We ran DFT-r2SCAN on the Sc-Mg-Zn compound ScMgZn in P-62m and found that its mean Bader charge (Sc) is 1.40 e, its mean Bader charge (Mg) is 1.36 e and its mean Bader charge (Zn) is -2.76 e.
We ran DFT-r2SCAN on Pd4Ge3Si in Pm and found that its mean Bader charge (Pd) is -0.43 e, its mean Bader charge (Ge) is 0.35 e and its mean Bader charge (Si) is 0.64 e.
We ran DFT-r2SCAN on the Hf-Ti-Nb compound HfTi2Nb in P4/mmm and found that its mean Bader charge (Hf) is -0.05 e, its mean Bader charge (Ti) is 0.51 e and its mean Bader charge (Nb) is -0.98 e.
When Ir3In2S2 (iridium indium sulfide) in R-3m is calculated with DFT-r2SCAN, the mean Bader charge (Ir) is -0.30 e, the mean Bader charge (In) is 1.00 e and the mean Bader charge (S) is -0.55 e.
When the Li-W-Pt compound LiWPt6 in P4/mmm is calculated with DFT-r2SCAN, the mean Bader charge (Li) is 0.87 e, the mean Bader charge (W) is 1.48 e and the mean Bader charge (Pt) is -0.39 e.
We ran r2SCAN+rVV10 on ZrNb2Te6 (zirconium niobium telluride) in C2/m and found that its mean Bader charge (Zr) is 1.57 e, its mean Bader charge (Nb) is 1.23 e and its mean Bader charge (Te) is -0.67 e.
We ran r2SCAN+rVV10 on La3BiS6 (lanthanum bismuth sulfide) in R-3 and found that its mean Bader charge (La) is 1.95 e, its mean Bader charge (Bi) is 1.44 e and its mean Bader charge (S) is -1.22 e.
We ran r2SCAN+rVV10 on Y6Bi3SbTe2 in C2/m and found that its mean Bader charge (Y) is 1.70 e, its mean Bader charge (Bi) is -1.76 e, its mean Bader charge (Sb) is -1.87 e and its mean Bader charge (Te) is -1.51 e.
When HgAg2SiO4 in Fmm2 is calculated with DFT-r2SCAN, the mean Bader charge (Ag) is 0.64 e, the mean Bader charge (Hg) is 1.04 e, the mean Bader charge (Si) is 3.29 e and the mean Bader charge (O) is -1.41 e.
We ran DFT-r2SCAN on Sr4CuTi3O12 (strontium copper titanium oxide) in Im-3m and found that its mean Bader charge (Sr) is 1.63 e, its mean Bader charge (Cu) is 1.52 e, its mean Bader charge (Ti) is 2.32 e and its mean Bader charge (O) is -1.25 e.
When the In-Sn-Bi compound In4SnBi4 in I4/m is calculated with r2SCAN+rVV10, the mean Bader charge (In) is 0.16 e, the mean Bader charge (Sn) is -0.08 e and the mean Bader charge (Bi) is -0.14 e.
When the Hf-Nb-Rh compound Hf2NbRh in P4/mmm is calculated with DFT-r2SCAN, the mean Bader charge (Hf) is 1.10 e, the mean Bader charge (Nb) is -0.56 e and the mean Bader charge (Rh) is -1.64 e.
When the Rh-Zn-In compound Rh5ZnIn4 in P4/mmm is calculated with DFT-r2SCAN, the mean Bader charge (Rh) is -0.65 e, the mean Bader charge (Zn) is 0.45 e and the mean Bader charge (In) is 0.70 e.
We ran DFT-r2SCAN on SmRh3B in Pm-3m and found that its mean Bader charge (Sm) is 1.60 e, its mean Bader charge (Rh) is -0.50 e and its mean Bader charge (B) is -0.09 e.
We ran DFT-r2SCAN on YRuSn in Pnma and found that its mean Bader charge (Y) is 1.62 e, its mean Bader charge (Ru) is -1.40 e and its mean Bader charge (Sn) is -0.23 e.
We ran DFT-r2SCAN on Ca4Pd4Ga3 in C2/c and found that its mean Bader charge (Ca) is 1.37 e, its mean Bader charge (Pd) is -1.20 e and its mean Bader charge (Ga) is -0.23 e.